1. corundum (Al2O3), Cu–Ca defect pair (Cu_i–Ca_Al), energetically preferred configuration in each charge state: r²SCAN (remark: not checked against measurements) lowest principal elastic dipole moment at charge 0 (positive sign: defect expands the lattice) 31.3 eV, intermediate eigenvalue of the elastic dipole tensor in charge state 0 (positive for lattice expansion) 38.1 eV, highest principal component of the elastic dipole tensor, P_max (charge state 0, positive for expansion of the host) 38.1 eV
2. alpha-quartz SiO2 [P3221], Ga on Si's site next to P on Si's site, in its lowest form at each charge: HSE06 (remark: the supercell may bias an open shell's anisotropy; not checked against measurements) min eig(Pij), elastic dipole tensor, q = +1, EF − E_VBM = 0 (positive for expansion) -6.2 eV, intermediate principal value of the elastic dipole tensor (positive = expansive) for charge state +1, Fermi level at the VBM 0.4 eV, highest elastic dipole principal value for the defect with charge +1, Fermi level at the top of the valence band (expansion positive) 5.1 eV
3. monoclinic Ga2O3, vacancy–Ca defect pair (V_Ga–Ca_Ga), energetically preferred configuration in each charge state: DD-r2SCAN (remark: the supercell may bias an open shell's anisotropy; not checked against measurements) min eig(Pij), elastic dipole tensor, q = -1, EF − E_VBM = 0 (positive for expansion) 1.2 eV, intermediate principal value of the elastic dipole tensor (positive = expansive) for charge state -1, Fermi level at the VBM 16.1 eV, highest elastic dipole principal value for the defect with charge -1, Fermi level at the top of the valence band (expansion positive) 20.1 eV
4. wurtzite BeO [#186], vacancy–F defect pair (V_O–F_O), energetically preferred configuration in each charge state: r²SCAN (remark: not checked against measurements) min eig(Pij), elastic dipole tensor, q = +1, EF − E_VBM = 0 (positive for expansion) -3.0 eV, intermediate principal value of the elastic dipole tensor (positive = expansive) for charge state +1, Fermi level at the VBM -1.8 eV, highest elastic dipole principal value for the defect with charge +1, Fermi level at the top of the valence band (expansion positive) 5.7 eV
5. 3C-SiC [#216], vacancy–Sn defect pair (V_Si–Sn_Si), at the lowest point of the migration energy curve: DD-r2SCAN (remark: not checked against measurements) min eig(Pij), elastic dipole tensor, q = +1, EF − E_VBM = 0 (positive for expansion) -17.9 eV, intermediate principal value of the elastic dipole tensor (positive = expansive) for charge state +1, Fermi level at the VBM -6.3 eV, highest elastic dipole principal value for the defect with charge +1, Fermi level at the top of the valence band (expansion positive) 15.7 eV
6. diamond-cubic Ge, Sb–S defect pair (Sb_Ge–S_Ge), energetically preferred configuration in each charge state: DD-r2SCAN min eig(Pij), elastic dipole tensor, q = +1, EF − E_VBM = 0 (positive for expansion) 1.9 eV, intermediate principal value of the elastic dipole tensor (positive = expansive) for charge state +1, Fermi level at the VBM 1.9 eV, highest elastic dipole principal value for the defect with charge +1, Fermi level at the top of the valence band (expansion positive) 13.9 eV
7. α-quartz GeO2 [#152], Fe at an interstitial site, at the lowest point of the migration energy curve: HSE06 (remark: the supercell may bias an open shell's anisotropy; not checked against measurements) min eig(Pij), elastic dipole tensor, q = +3, EF − E_VBM = 0 (positive for expansion) -5.5 eV, intermediate principal value of the elastic dipole tensor (positive = expansive) for charge state +3, Fermi level at the VBM -1.4 eV, highest elastic dipole principal value for the defect with charge +3, Fermi level at the top of the valence band (expansion positive) 0.3 eV
8. cubic Y2O3 [#206], Ge–Al defect pair (Ge_Y–Al_Y), energetically preferred configuration in each charge state: HSE06 (remark: not checked against measurements) min eig(Pij), elastic dipole tensor, q = -1, EF − E_VBM = 0 (positive for expansion) -9.7 eV, intermediate principal value of the elastic dipole tensor (positive = expansive) for charge state -1, Fermi level at the VBM -6.2 eV, highest elastic dipole principal value for the defect with charge -1, Fermi level at the top of the valence band (expansion positive) -3.5 eV
9. zinc-blende ZnSe [F-43m], Au on Zn's site, in its lowest form at each charge: DD-r2SCAN (remark: not checked against measurements) min eig(Pij), elastic dipole tensor, q = +1, EF − E_VBM = 0 (positive for expansion) 0.9 eV, intermediate principal value of the elastic dipole tensor (positive = expansive) for charge state +1, Fermi level at the VBM 1.7 eV, highest elastic dipole principal value for the defect with charge +1, Fermi level at the top of the valence band (expansion positive) 6.9 eV
10. diamond cubic Si [#227], Pt–As defect pair (Pt_Si–As_Si), energetically preferred configuration in each charge state: r²SCAN lowest principal elastic dipole moment at charge 0 (positive sign: defect expands the lattice) -7.8 eV, intermediate eigenvalue of the elastic dipole tensor in charge state 0 (positive for lattice expansion) -0.4 eV, highest principal component of the elastic dipole tensor, P_max (charge state 0, positive for expansion of the host) 9.3 eV
11. hafnium zirconium oxide (HfZrO4) [#7], Ti–Sr defect pair (Ti_Hf–Sr_Hf), ordered phase of the alloy, minimum-energy defect configuration at each q: HSE06 (remark: the pair may not be bound; the supercell may bias an open shell's anisotropy; not checked against measurements) min eig(Pij), elastic dipole tensor, q = -4, EF − E_VBM = 0 (positive for expansion) 14.5 eV, intermediate principal value of the elastic dipole tensor (positive = expansive) for charge state -4, Fermi level at the VBM 28.6 eV, highest elastic dipole principal value for the defect with charge -4, Fermi level at the top of the valence band (expansion positive) 40.0 eV
12. wurtzite ZnO [#186], Si–Li defect pair (Si_Zn–Li_Zn), energetically preferred configuration in each charge state: r²SCAN (remark: not checked against measurements) min eig(Pij), elastic dipole tensor, q = +1, EF − E_VBM = 0 (positive for expansion) -5.0 eV, intermediate principal value of the elastic dipole tensor (positive = expansive) for charge state +1, Fermi level at the VBM -3.9 eV, highest elastic dipole principal value for the defect with charge +1, Fermi level at the top of the valence band (expansion positive) -3.2 eV